Computed values

According to revPBE+D3, trigonal Ga$_{6}$PAs$_{5}$ (P3m1, no. 156) has a hole effective mass (harmonic mean over directions) of 0.117 m₀.
According to GLLB-SC, monoclinic Al$_{2}$GaN$_{3}$ (Cm, no. 8) (-2.4% strain applied along the [100] axis) has a hole effective mass (harmonic mean over directions) of 0.678 m₀.
At the PBE+D3(BJ) level, CdZnGa4O8 (C2/m) (+0.5% biaxial strain in the (001) plane) (remark: doubtful) shows a hole effective mass (harmonic mean over directions) of 1.649 m₀.
At the PBE level, orthorhombic ordered PbS$_{0.5}$Se$_{0.5}$ (Amm2, no. 38) shows a hole effective mass (harmonic mean over directions) of 0.213 m₀.
At the PBEsol level, Cs2Pb2Br3I3 (Cmmm) (-0.75% biaxial strain in the (010) plane) shows a hole effective mass (harmonic mean over directions) of 0.145 m₀, a strain energy of 0.813 meV per atom and a mean in-plane normal stress in the tension-positive convention of -0.394 GPa.
According to LDA, trigonal TiSiC$_{2}$ (P3m1, no. 156) (remark: doubtful) has a hole effective mass (harmonic mean over directions) of 1.816 m₀.
At the PBE level, a sheet of HfS2 shows a hole effective mass (harmonic mean over directions) of 0.260 m₀.
According to PBE, monoclinic SnCdSi$_{2}$O$_{7}$ (C2, no. 5) has a hole effective mass (harmonic mean over directions) of 1.918 m₀.
According to PBEsol, monoclinic TiGeSiO$_{6}$ (P2, no. 3) (-2.4% strain applied along the [001] axis) has a hole effective mass (harmonic mean over directions) of 2.380 m₀, a strain energy of 2.296 meV per atom and a σ$_{uniaxial}$ (tensile > 0) of -1.708 GPa.
According to r2SCAN+rVV10, a free-standing 2D crystal of ScTeCl has a hole effective mass (harmonic mean over directions) of 1.640 m₀.
According to PBEsol, rhombohedral NbTaLiNaO$_{6}$ (R3, no. 146) has a hole effective mass (harmonic mean over directions) of 2.327 m₀.
According to PBE+D3(BJ), monoclinic Mo$_{2}$W$_{2}$S$_{7}$Se (Pm, no. 6) (-0.8% biaxial strain parallel to (001)) has a hole effective mass (harmonic mean over directions) of 0.761 m₀, a strain energy of 2.184 meV per atom and a mean in-plane normal stress in the tension-positive convention of -2.328 GPa.
At the PBE+D3 level, In3AlN4 (Pm) shows a hole effective mass (harmonic mean over directions) of 0.210 m₀.
According to PBE, tetragonal BiSH (P4/nmm, no. 129) has a hole effective mass (harmonic mean over directions) of 0.491 m₀.
According to PBEsol, monoclinic Pb$_{4}$SSe$_{2}$Te (Cm, no. 8) (+0.75% biaxial strain parallel to (100)) (remark: doubtful: the gap is so narrow that the bands may be inverted) has a hole effective mass (harmonic mean over directions) of 0.110 m₀.
According to r2SCAN, trigonal Zn$_{3}$BeS$_{4}$ (P3m1, no. 156) has a hole effective mass (harmonic mean over directions) of 0.534 m₀.
According to LDA, monoclinic Bi$_{4}$LaMg$_{4}$Na (P2/m, no. 10) has a hole effective mass (harmonic mean over directions) of 0.288 m₀.
According to LDA, triclinic Se$_{5}$S (P1, no. 1) (-1% strain applied along the [001] axis) has a hole effective mass (harmonic mean over directions) of 0.183 m₀, a strain energy of 0.523 meV per atom and a σ$_{uniaxial}$ (tensile > 0) of -0.729 GPa.
At the LDA+SOC level, orthorhombic ordered GaP$_{0.5}$As$_{0.5}$ (Pmn2$_{1}$, no. 31) (+1% biaxial strain parallel to (001)) shows a hole effective mass (harmonic mean over directions) of 0.119 m₀.
At the PBE level, tetragonal SnTiPbBaO$_{6}$ (P4/nmm, no. 129) (remark: doubtful) shows a hole effective mass (harmonic mean over directions) of 1.501 m₀.
According to PBEsol, orthorhombic InSc$_{3}$YN$_{5}$ (Imm2, no. 44) has a hole effective mass (harmonic mean over directions) of 0.450 m₀.
At the LDA level, tetragonal SnZrBa$_{2}$O$_{6}$ (P4/mmm, no. 123) shows a hole effective mass (harmonic mean over directions) of 1.220 m₀.
According to PBE, orthorhombic SiPN$_{3}$ (Amm2, no. 38) has a hole effective mass (harmonic mean over directions) of 0.757 m₀.
According to r2SCAN, monoclinic SnAl$_{4}$O$_{8}$ (C2/m, no. 12) has a hole effective mass (harmonic mean over directions) of 4.243 m₀.
According to r2SCAN, rhombohedral CdMgGeSiO$_{6}$ (R3, no. 146) (+3% biaxial strain parallel to (0001)) has a hole effective mass (harmonic mean over directions) of 2.154 m₀, a strain energy of 25.43 meV per atom and a mean in-plane normal stress in the tension-positive convention of 13.35 GPa.
According to LDA, rhombohedral perovskite GaLaO$_{3}$ has a hole effective mass (harmonic mean over directions) of 1.360 m₀.
At the LDA level, SI (Aea2) (remark: doubtful: it relaxed to a cell whose proportions differ from the given one's by over 8%) shows a hole effective mass (harmonic mean over directions) of 0.431 m₀.
At the PBE level, ScCu2GaO4 (P-3m1) (+1.5% biaxial strain in the (0001) plane) (remark: doubtful) shows a hole effective mass (harmonic mean over directions) of 2.955 m₀.
At the PBE level, trigonal CuAgBr$_{2}$ (P3m1, no. 156) shows a hole effective mass (harmonic mean over directions) of 0.494 m₀.
At the PBEsol level, rhombohedral AlSc$_{5}$N$_{6}$ (R3, no. 146) (remark: doubtful) shows a hole effective mass (harmonic mean over directions) of 0.380 m₀.
At the PBE level, cubic ordered Al$_{0.25}$In$_{0.75}$P (P$\bar{4}$3m, no. 215) (at the lattice parameters of AlIn$_{3}$As$_{4}$) shows a hole effective mass (harmonic mean over directions) of 0.089 m₀.
According to LDA, monoclinic InKP$_{2}$S$_{7}$ (C2, no. 5) (-2.25% (001) biaxial strain, out-of-plane dimension fixed) has a hole effective mass (harmonic mean over directions) of 0.893 m₀.